| formula | space group | system | method | remark | result |
|---|---|---|---|---|---|
| Sr2AuZn3 | Fmmm | neutral gold self-interstitial, 36-atom cell, from the pure elements | PBEsol | - | defect formation enthalpy ΔHf 0.1 eV |
| Cs2MgCdP2 | P-4m2 | In substituting for Cd, 1 in 8 | r2SCAN | - | cell length a 4.540 Å; c-axis lattice parameter 8.632 Å; average bond length at the dopant site (4 nearest neighbors) 2.639 Å; relative change in mean atomic volume 0.220 % |
| ZrNbMn2 | P4/mmm | - | PBEsol | - | minimum optical phonon frequency ω_min at the Γ point (imaginary modes negative) 110.1 1/cm |
| MgPb2Se3 | P-3m1 | iodine atom occupying a selenium lattice site (next to 6 Pb), 1 in 12 | HSE06 | doubtful: it includes the strain energy of another functional's geometry | substitution energy 1.4 eV |